a dielectric-dependent hybrid with spin–orbit coupling run on lanthanum gallate/calcium titanate heterostructure (substrate: SrTiO3(001)) finished: hole barrier from the first layer into the second = -0.189 eV, calculated first layer's gap = 5.777 eV, calculated second layer's gap = 3.834 eV
a dielectric-dependent hybrid with spin–orbit coupling run on β-Al0.25In0.25Ga1.5O3/β-Ga1.75In0.25O3 heterostructure (substrate: β-Ga1.75In0.25O3(−201)) (remark: this method failed a lab check: barrier for holes) finished: hole barrier from the first layer into the second = 0.020 eV
a dielectric-dependent hybrid with spin–orbit coupling run on La0.5Y0.5Al0.75Sc0.25O3/yttrium scandate heterostructure (substrate: SrTiO3(001)) finished: hole barrier from the first layer into the second = -0.093 eV, calculated first layer's gap = 6.891 eV, calculated second layer's gap = 6.835 eV
a dielectric-dependent hybrid with spin–orbit coupling run on KNb0.5Ta0.5O3/Bi0.5Y0.5ScO3 heterostructure (substrate: KNb0.5Ta0.5O3(001)) finished: hole barrier from the first layer into the second = -0.806 eV, calculated first layer's gap = 3.288 eV, calculated second layer's gap = 4.199 eV